{"formula": "wurtzite gallium(III) nitride", "case": "Zn-Zn pair (Zn_Ga–Zn_Ga), lowest-energy configuration for each charge state", "xc": "HSE", "remark": "not checked against measurements", "relaxation volume ΔV_rel of the 0 charge state [Å3]": 3.4, "biaxial strain coefficient of the formation energy, (001) plane, tensile strain positive, charge state q = 0 [meV/%]": 3, "strain derivative of the defect formation energy for uniaxial stress along [100] (tensile strain positive), charge state 0, minimum over defect orientations [meV/%]": -2, "strain derivative of the defect formation energy for uniaxial stress along [100] (tensile strain positive), charge state 0, maximum over defect orientations [meV/%]": 6}
{"formula": "3C-silicon carbide", "case": "interstitial Ta (Ta_i), in the lowest-lying minimum on its diffusion path", "xc": "r²SCAN", "remark": "not checked against measurements", "relaxation volume (charge state +4, electron reservoir at the VBM) [Å3]": 17.6, "charge-state +4 relaxation volume, Fermi level pinned to the conduction band edge [Å3]": 15.8}
{"formula": "monoclinic hafnia", "case": "Sr-C pair (Sr_Hf–C_O), lowest-energy configuration for each charge state", "xc": "HSE", "remark": "the pair may not be bound; not checked against measurements", "relaxation volume (charge state -3, electron reservoir at the VBM) [Å3]": 21.5, "charge-state -3 relaxation volume, Fermi level pinned to the conduction band edge [Å3]": 21.4}
{"formula": "w-aluminum nitride", "case": "vacancy-Sc pair (v_Al–Sc_Al), lowest-energy configuration for each charge state", "xc": "HSE", "remark": "not checked against measurements", "relaxation volume (charge state -3, electron reservoir at the VBM) [Å3]": 12.3, "charge-state -3 relaxation volume, Fermi level pinned to the conduction band edge [Å3]": -8.7, "dE_f/dε_∥ ((001) biaxial strain, tension positive, charge state -3, EF = E_VBM) [meV/%]": -771, "dE_f/dε for uniaxial stress ∥ [100] (ε > 0 in tension, q = -3, EF = E_VBM, min. over orientations) [meV/%]": -290, "maximum strain derivative of the defect formation energy over orientations, uniaxial tension along [100], charge state -3, Fermi level at the VBM [meV/%]": -265}
{"formula": "θ-aluminum oxide", "case": "interstitial Co (Co_i), in the lowest-lying minimum on its diffusion path", "xc": "r²SCAN", "remark": "a rival form or path lies close; not checked against measurements", "relaxation volume ΔV_rel of the 0 charge state [Å3]": 12.1}